Computed values

crystal & space group & case & theory & Sn IS vs. CaSnO$_3$ or SnO$_2$ [mm/s] & quadrupole splitting (QS) at the Sn site [mm/s] & principal EFG component V$_{zz}$ at the Sn site [×10²¹ V/m²] & electric field gradient asymmetry η at the tin nucleus \\
\hline
Cs3Sr2SnBr9 & P-3m1 & 119Sn Mössbauer spectrum & r²SCAN+rVV10 & 4.29 & -0.01 & 0.125 & 0.00 \\